At the r²SCAN level, NaRh2NbO6 (space group Pnma) shows a volume of 11 Å³ per atom.
According to r2SCAN+rVV10, GaSn3As5 (space group P3m1) has a volume of 24 Å³ per atom.
At the r²SCAN level, LaV3SiBi (space group Pmm2) shows a volume of 21 Å³ per atom.
According to r²SCAN, Ti6Mn9Ga2Si (space group P-3m1) has a volume of 14 Å³ per atom.
According to r2SCAN+rVV10, NiAuO2(NO3) (space group P-1) has a volume of 13 Å³ per atom.
At the r²SCAN level, DyYbHf (space group Pmmn) shows a volume of 29 Å³ per atom.
According to r2SCAN+rVV10, Mn5S8 (space group C2/m) has a volume of 18 Å³ per atom.
According to r2SCAN+rVV10, Au2IrWSe6 (space group P21/m) has a volume of 22 Å³ per atom.
According to r2SCAN+rVV10, BaTa2Se2S2 (space group Pmm2) has a volume of 23 Å³ per atom.
At the r2SCAN+rVV10 level, CoSc2VN4 (space group P-1) shows a volume of 11 Å³ per atom.
According to r²SCAN, LiCu5Al6Te12 (space group P2221) has a volume of 28 Å³ per atom.
At the r²SCAN level, Mn2Co3Ga (space group R-3m) shows a volume of 13 Å³ per atom.
At the r²SCAN level, CaAgTe2 (space group C2) shows a volume of 31 Å³ per atom.
At the r2SCAN+U level, Cu2NiO3 (space group Pmmn) shows a volume of 10 Å³ per atom.
At the r²SCAN level, PdGa2O5 (space group P-1) shows a volume of 11 Å³ per atom.
According to r²SCAN, ZnGa2S4 (space group I-42d) has a volume of 21 Å³ per atom.
At the r2SCAN+U level, LiMg8Mn2ScV3O15 (space group Cm) shows a volume of 10 Å³ per atom.
According to r²SCAN, AlTiTaN4 (space group Pmc21) has a volume of 10 Å³ per atom.
According to r2SCAN+U, Y3TiO6 (space group C2/m) has a volume of 13 Å³ per atom.
According to r2SCAN+rVV10, Bi2IrO5 (space group P21/c) has a volume of 13 Å³ per atom.
According to r²SCAN, BaZn3O4 (space group I4/mcm) has a volume of 17 Å³ per atom.
According to r²SCAN, Ni5Zn (space group P63/mcm) has a volume of 11 Å³ per atom.
At the r²SCAN level, NaCaCuCl4 (space group Pnma) shows a volume of 25 Å³ per atom.
At the r²SCAN level, BiAlO3 (space group Pca21) shows a volume of 16 Å³ per atom.